Task: estimate the r2SCAN+rVV10 result for tetrakis(tert-butoxo)hafnium adsorbed on a full inhibitor layer of (dimethylamino)trimethylsilane (bound by SiMe3(NMe2) → SiC5H14N* + ½ H2; 1.9 per nm²) on bare ruthenium(0001) (1.57 nm² cell).
Answer: closest-contact distance r_min from adsorbate H to inhibitor H 2.04 Å, z(Hf, precursor) − z(top heavy atom, undisturbed layer) 2.1 Å and net QTAIM (Bader) charge of the adsorbed species -0.01 e

Task: estimate the r2SCAN+rVV10 result for bis(tert-butylimido)bis(dimethylamido)molybdenum adsorbed on a full inhibitor layer of butylphosphonic acid (bound by BuPO3H2 + OH* → PC4H10O3* + H2O; 5.4 per nm²), less one molecule per cell, on amorphous Al2O3 film surface with an areal OH density of 7.2/nm² (1.11 nm² cell) (remark: crowded by its periodic images; one patch of a glass that a learned potential made; the reference layer relaxed to a lower form; the slab has a lower form).
Answer: closest-contact distance r_min from adsorbate H to inhibitor H 2.11 Å, z(Mo, precursor) − z(top heavy atom, undisturbed layer) 0.7 Å and net QTAIM (Bader) charge of the adsorbed species 0.02 e

Task: estimate the r2SCAN+rVV10 result for (cyclopentadienyl)tris(dimethylamido)hafnium adsorbed on a full inhibitor layer of pivalic acid (bound by tBuCOOH → C5H9O2* + ½ H2; 3.4 per nm²) on bare copper(111) (1.48 nm² cell).
Answer: closest-contact distance r_min from adsorbate H to inhibitor H 2.21 Å, z(Hf, precursor) − z(top heavy atom, undisturbed layer) 3.9 Å and net QTAIM (Bader) charge of the adsorbed species 0.01 e

Q: What does r2SCAN+rVV10 give for tricarbonyl(trimethylenemethane)ruthenium adsorbed on a full inhibitor layer of aniline (bound by aniline → C6H6N* + H*; 2.7 per nm²) on NiSi(010) (bare, space group Pnma, shortest axis b) (1.13 nm² cell) (remark: the slab has a lower form)?
A: The closest-contact distance r_min from adsorbate H to inhibitor H is 2.13 Å, the z(Ru, precursor) − z(top heavy atom, undisturbed layer) is 0.4 Å and the net QTAIM (Bader) charge of the adsorbed species is -0.08 e.